DFT results

tetragonal Co3Al2Si (space group P4/mmm), compare: elements / PBEsol / volume V from the PBE functional revised for solids (PBEsol) 10.98 Å3/atom / E_f (PBEsol) -0.629 eV/atom / highest PBEsol on-site magnetic moment 0.48 μB